{"compound": "rhombohedral aluminum carbide", "system": "neutral aluminum monovacancy (V_Al) (site 1 of 2), 28 atoms per supercell", "method": "PBEsol", "mean outward shift of the defect site's first shell of neighbours [Å]": 0.121, "largest shift of a host atom [Å]": 0.136}
{"compound": "Al2AsGaLa2", "space_group": "Imm2, No. 44", "system": "neutral antisite arsenic on the gallium sublattice (As_Ga), 30 atoms per supercell", "method": "PBEsol", "mean outward shift of the defect site's first shell of neighbours [Å]": 0.055, "largest shift of a host atom [Å]": 0.063}
{"compound": "Co3Fe5", "space_group": "Im-3m, No. 229", "system": "neutral cobalt monovacancy (V_Co), 32 atoms per supercell", "method": "PBEsol", "mean outward shift of the defect site's first shell of neighbours [Å]": -0.071, "largest shift of a host atom [Å]": 0.071}
{"compound": "Cu7Pd", "space_group": "Pmmm, No. 47", "system": "neutral antisite copper on the palladium sublattice (Cu_Pd), 32 atoms per supercell", "method": "LDA", "mean outward shift of the defect site's first shell of neighbours [Å]": -0.033, "largest shift of a host atom [Å]": 0.053}